Q: What does HSE06-D3(BJ)//r2SCAN+rVV10 give for the reaction Al* + 3 F* + H(Me2amd)(g) → Al vacancy + AlF2(Me2amd)(g) + HF(g) (Me2amd = N,N'-dimethylacetamidinate) at a top Al atom (originally bonded to 5 F) on amorphous AlF3 (1.39 nm² cell) (remark: r2SCAN+rVV10 missed its lab check on which materials etch; one site of one small amorphous model)?
A: The overall reaction energy per atom removed is 3.45 eV.